First-principles data

According to r2SCAN+rVV10 on rescaled r2SCAN geometries, oxygen trapped by the ruthenium vacancy in Ru-Al compound Ru2Al3 [I4/mmm] (O coordinated by 5 Al, vacancy formation energy included, O referenced to O2 gas and removed Ru to elemental Ru) (remark: not checked against measurements) has an E_sol (no ZPE) of -1.26 eV and a ZPE-corrected solution energy (ZPE from r2SCAN) of -1.23 eV.
According to r2SCAN + harmonic transition-state theory, a Si dangling bond (backed by three Si, a centre of the Pb family) near the interface of SiO2/Si(001) (model 2) (1.2 Å into the Si from interface 2, total charge 0, reaction: Si-H + H′2 → Si-H′ + HH′) (remark: one path at one site in one model; only H's modes are counted; no tunnelling; the same calculation in HSE06 missed its lab check) has a KIE (kH/kD) of the reverse reaction at 125 °C of 3.0 and a KIE (kH/kD) of the reverse reaction at 400 °C of 2.4.